According to r2SCAN on r2SCAN+rVV10 geometries, the reaction Ge-Se + HF → Ge-F + H-Se of one molecule with one Ge-Se bond in amorphous GeSe (lowest found in a search over such bonds) (remark: the same calculation in r2SCAN+rVV10 missed its lab check on reaction energies; a learned potential made the glass) has an energy change on reaction, starting from the free gas and the gas-free glass (negative when favoured) of -0.13 eV. According to optB88-vdW//rev-vdW-DF2, the reaction HfCp2* + H* → Hf(Cp)* + CpH* on Si-terminated HfSi(210) (axes b < c < a) (remark: this method puts whole depositions too far uphill) has an energy change of the surface reaction, each species adsorbed on its own of 0.41 eV. According to rev-vdW-DF2, the surface reaction CHCCHCH(O)CCHC_ads → CHCCH(O)CHCCH_ads + C<sub>ads</sub> over Rh(100) (remark: not checked against measurements) has an energy change of the surface reaction, each species adsorbed on its own of -0.95 eV. At the r2SCAN+rVV10 level, the reaction Pt(MeCp)Me3 → C9H15Pt* + H* (dissociative adsorption) on clean Pt(111) (cell cross-section 1.07 nm² parallel to the surface) (remark: not checked against measurements; its electronic state is in doubt) shows a reaction energy relative to the separated reactants of -1.83 eV and an energy of reaction from isolated reactants to product, at the best site identified of -1.91 eV. According to r2SCAN+rVV10, the etch step (*N)SiF3 + HF(g) + H2O(g) → *NH + H2O(g) + SiF4(g) (HF breaking the last Si-N back bond, with H2O as the proton's relay; once the site has reacted with 2 HF) on (0001)-oriented β-Si<sub>3</sub>N<sub>4</sub> covered by OH and NH species at respective areal densities of 6.0 and 6.0 per nm² (computational cell spanning 1.50 nm² in the surface plane) (remark: not checked against measurements; the reference surface relaxed to a lower form; the surface is metastable, as it has a lower form) has a reaction energy ΔE<sub>r</sub> (free reactants → free products) of -0.74 eV, a reaction energy from separated reactants to adsorbed products of -1.68 eV and a total desorption energy of the two gaseous products of 0.95 eV. At the optB88-vdW//rev-vdW-DF2 level, the reaction Cu(iPr-amd)* → Cu* + iPr-amd* on Al/Cu-terminated θ-CuAl2(101) (iPr-amd: N,N'-diisopropylacetamidinate) (remark: this method puts whole depositions too far uphill) shows an energy change of the surface reaction, each species adsorbed on its own of -0.03 eV. According to PBE0-D3(BJ) on r2SCAN+rVV10 geometries, the reaction Si-C + HBr → Si-Br + H-C of one molecule with one Si-C bond in hybrid organosilica glass (SiCOH) with CH<sub>2</sub> substituted for one in four bridging oxygens (simulation cell Si<sub>32</sub>C<sub>16</sub>O<sub>48</sub>H<sub>32</sub>) (attack at the Si of one SiO2C2 unit, 1.87 Å bond picked for low saddle-point energy, leaving C attached to 2 H and 2 Si at 108°, 108° and 120° to this bond) (remark: the same calculation in r2SCAN+rVV10 missed its lab check on reaction energies; the glass is a bond-switching model) has an energy change on reaction, starting from the free gas and the gas-free glass (negative when favoured) of 0.12 eV. According to optB88-vdW//rev-vdW-DF2, the dissociation SiH<sub>2</sub>Cl<sub>2</sub>* → SiH<sub>2</sub>Cl* + Cl* on the Ni-terminated δ-Ni<sub>2</sub>Si(100) surface (axis setting b < a < c) precovered with 22.9 Ni atoms per nm² (1.05 nm² of surface per periodic cell) (remark: not checked against measurements; an adsorbed state may be short-lived; it may split as it lands) has an energy change of the surface reaction, each species adsorbed on its own of -2.01 eV. According to rev-vdW-DF2, the Langmuir-Hinshelwood step hfac* + HCOOH* → Hhfac* + HCOO* on Ir(100) (Hhfac: hexafluoroacetylacetone (enol), hfac: hexafluoroacetylacetonate) (remark: not checked against measurements) has an energy change of the surface reaction, each species adsorbed on its own of -0.66 eV. According to PBE0-D3(BJ) on r2SCAN+rVV10 geometries, the reaction Si-CH3 + H2S → Si-SH + CH4 of one molecule with one Si-CH3 bond in methyl-terminated OSG (SiCOH) with Me/Si = 1.0 (Si<sub>22</sub>C<sub>22</sub>O<sub>33</sub>H<sub>66</sub> cell) (3-bond average, typical sites) (remark: the same calculation in r2SCAN+rVV10 missed its lab check on reaction energies; the glass is a bond-switching model) has an overall reaction energy from the separated molecule and glass to the reacted glass and gaseous by-product (negative if exothermic) of -0.69 eV. According to optB88-vdW//rev-vdW-DF2, the reaction H2* → 2 H* on Si-terminated C54-TiSi2(111) precovered with 17.6 H per nm² (1.36 nm² cell) (remark: not checked against measurements; the surface itself rearranges; the layer has a lower arrangement that the search missed; the search may have missed a lower arrangement of the layer; may include a further rebuilding of the surface) has an energy change of the surface reaction, each species adsorbed on its own of -0.34 eV. According to r2SCAN+rVV10//rev-vdW-DF2, the reaction HfCpCl2* → HfCl2* + (Cp)* on Hf/N-terminated HfN(100) (remark: this method puts whole depositions too far uphill) has an energy change of the surface reaction, each species adsorbed on its own of 0.29 eV.